Formula	Symmetry	Case	Theory	Remark	Log10 of O's tracer diffusion coefficient (or its upper limit) at 1200 K with 2% of its sites empty, in dynamics under a universal potential [cm²/s]
orthorhombic La2Pd11Ga3Th4O10	Cmcm, No. 63	element: O, temperature: 1200, vacancies: 2	PET-MAD, by classical dynamics	perhaps an upper limit	-6.74